Simulation summary

Al-terminated θ-CuAl2(110) / 7 atomic planes of Ta-terminated rock-salt TaN(111) / Al-terminated θ-CuAl2(110) junction, bottom-to-top order, 3:7:3 commensurate interface supercell (surface cells per layer), max. strain 2.1%, layer-to-layer twist of close-packed rows 17°, then 17° by r²SCAN + Landauer transport (remark: this method missed its lab check on sharp joins of pure metals; an idealized interface; may not be converged; a lower structure may exist) → specific resistance 3.45 fΩ m², mean electron reflection probability 75.5 %, Landauer conductance per area 0.2189 ×10¹⁵ S/m²
Σ51 (117)[1-10] symmetric tilt grain boundary in fluorite CoSi2 by LAK + Landauer transport (remark: the same calculation in r2SCAN missed its lab check on pure metals' clean boundaries; may depend on the cell's size) → specific resistance 2.05 fΩ m², mean electron reflection probability 61.6 %, Landauer conductance per area 0.3011 ×10¹⁵ S/m²
fcc Ir(111) / Pd3Si-terminated Fe2P-type Pd2Si(0001) junction, bottom-up sequence, lattice matching 16:3 (surface cells), largest strain 1.5%, in-plane rotation of close-packed rows 21° per successive crystal by PBEsol + Landauer transport (remark: the same calculation in r2SCAN missed its lab check on sharp joins of pure metals; an idealized interface) → specific resistance 2.65 fΩ m², mean electron reflection probability (incident from the lower Ir) 86.5 %, mean electron reflection probability (incident from the upper Pd2Si) 47.4 %, Landauer conductance per area 0.2523 ×10¹⁵ S/m²
tungsten–aluminum interface formed by joining the bcc W(110) and fcc Al(111) surfaces, bottom-up sequence, lattice matching 14:15 (surface cells), largest strain 1.6%, in-plane rotation of close-packed rows 11° per successive crystal by PBEsol + Landauer transport (remark: the same calculation in r2SCAN missed its lab check; an idealized interface) → specific resistance 1.79 fΩ m², mean electron reflection probability (incident from the lower W) 56.9 %, mean electron reflection probability (incident from the upper Al) 75.4 %, Landauer conductance per area 0.3705 ×10¹⁵ S/m²
all-(111) fcc Cu/rock-salt TiN/fcc Cu junction with 7 atomic planes of Ti-terminated TiN, stack listed bottom to top, 13:9:13 surface unit cells, maximum strain 1%, twist between close-packed rows of successive crystals 14° then 14°, leads aligned by LAK + Landauer transport (remark: the same calculation in r2SCAN missed its lab check on sharp joins of pure metals; an idealized interface) → specific resistance 4.08 fΩ m², mean electron reflection probability 81.9 %, Landauer conductance per area 0.2011 ×10¹⁵ S/m²
Σ89 (850)[001] symmetric tilt grain boundary in fcc Ir by PBEsol + SOC + Landauer transport (remark: the same calculation in r2SCAN missed its lab check) → specific resistance 0.536 fΩ m², mean electron reflection probability 51.1 %, Landauer conductance per area 0.9525 ×10¹⁵ S/m²
(22-41)[1-100] symmetric tilt GB in hcp Hf by LAK + Landauer transport (remark: the same calculation in r2SCAN missed its lab check; may depend on the cell's size) → specific resistance 1.15 fΩ m², mean electron reflection probability 37.0 %, Landauer conductance per area 0.3218 ×10¹⁵ S/m²
molybdenum–rhodium interface formed by joining the bcc Mo(110) and fcc Rh(111) surfaces, bottom-up sequence, lattice matching 9:11 (surface cells), largest strain 2.2%, in-plane rotation of close-packed rows 5° per successive crystal by r²SCAN + Landauer transport (remark: this method missed its lab check; an idealized interface) → specific resistance 0.936 fΩ m², mean electron reflection probability (incident from the lower Mo) 44.4 %, mean electron reflection probability (incident from the upper Rh) 72.6 %, Landauer conductance per area 0.6250 ×10¹⁵ S/m²
11 atomic layers of Ta-terminated rocksalt TaN(111) between CsCl-type NiAl(110) leads, bottom-to-top order, 8:11:8 commensurate interface supercell (surface cells per layer), max. strain 2.4%, layer-to-layer twist of close-packed rows 8°, then 8° by r²SCAN + Landauer transport (remark: this method missed its lab check on sharp joins of pure metals; an idealized interface; a layer is distorted or partly rebuilt; a lower structure may exist) → specific resistance 3.10 fΩ m², mean electron reflection probability 76.1 %, Landauer conductance per area 0.2453 ×10¹⁵ S/m²
asymmetric 61.9° grain boundary (1 -5 5)/(-7 -1 1) (Σ17) in CsCl-type OsAl by PBEsol + SOC + Landauer transport (remark: the same calculation in r2SCAN missed its lab check on pure metals' clean boundaries; a form of nearly equal energy has another resistance) → specific resistance 1.88 fΩ m², mean electron reflection probability (incident from the (1 -5 5) grain) 70.2 %, mean electron reflection probability (incident from the (-7 -1 1) grain) 69.4 %, Landauer conductance per area 0.3719 ×10¹⁵ S/m²
the antiphase boundary on (3 1 0) with displacement vector 1/2[1 -1 1] in CsCl-type RhAl by LAK + Landauer transport (remark: the same calculation in r2SCAN missed its lab check on pure metals' clean boundaries) → specific resistance 1.56 fΩ m², mean electron reflection probability 40.6 %, Landauer conductance per area 0.2595 ×10¹⁵ S/m²
Σ51 (551)[1-10] symmetric tilt grain boundary in rock-salt TiN by PBEsol + Landauer transport (remark: the same calculation in r2SCAN missed its lab check on pure metals' clean boundaries; its magnetic state is unsure) → specific resistance 0.529 fΩ m², mean electron reflection probability 40.1 %, Landauer conductance per area 0.7583 ×10¹⁵ S/m²
fcc Ir(111) / 4 atomic planes of CsCl-type NiAl(110) / fcc Ir(111) junction, listed from the bottom up, matched at 13:7:13 surface cells, strained by up to 1.8%, close-packed rows parallel, the two leads twinned by PBEsol + SOC + Landauer transport (remark: the same calculation in r2SCAN missed its lab check on sharp joins of pure metals; an idealized interface) → specific resistance 1.34 fΩ m², mean electron reflection probability 71.1 %, Landauer conductance per area 0.5299 ×10¹⁵ S/m²
the asymmetric 12.7° tilt grain boundary about [110], (-6 6 7)/(-7 7 5) in CsCl-type RuAl by r²SCAN + Landauer transport (remark: this method missed its lab check on pure metals' clean boundaries; a form of nearly equal energy has another resistance; may not be converged) → specific resistance 0.705 fΩ m², mean electron reflection probability 49.4 %, Landauer conductance per area 0.7013 ×10¹⁵ S/m²
hcp Ru(0001) / 7 atomic planes of hcp Ti(0001) / hcp Ru(0001) junction, bottom-to-top order, 16:13:16 commensurate interface supercell (surface cells per layer), max. strain 1.5%, layer-to-layer twist of close-packed rows 14°, then 14° by LAK + Landauer transport (remark: the same calculation in r2SCAN missed its lab check on sharp joins of pure metals; an idealized interface) → specific resistance 2.95 fΩ m², mean electron reflection probability 83.3 %, Landauer conductance per area 0.2823 ×10¹⁵ S/m²
Ni substituting for Al at the asymmetric 35.4° grain boundary (1 -4 1)/(-11 -4 5) (Σ27) in CsCl-type NiAl, lowest arrangement found, 7.66 antisite atoms per nm² by r²SCAN + Landauer transport (remark: this method missed its lab check on pure metals' clean boundaries; may depend on the cell's size) → specific resistance 0.941 fΩ m², mean electron reflection probability (incident from the (1 -4 1) grain) 48.3 %, mean electron reflection probability (incident from the (-11 -4 5) grain) 49.5 %, Landauer conductance per area 0.5194 ×10¹⁵ S/m²